[r2SCAN+rVV10] substrate-free HfO2 film 6 cation layers thick, cut parallel to the (001) plane of the tetragonal P42/nmc crystal, indexed on a 3.6 × 3.6 × 5.2 Å cell, bare (remark: not checked against measurements): surface stress along the cell's 5.04 Å edge (positive if tensile) = 1.98 N/m, surface stress perpendicular to the cell's 5.04 Å edge (positive if tensile) = 1.98 N/m, magnitude of the shear surface stress along the cell's 5.04 Å edge = 6.07 N/m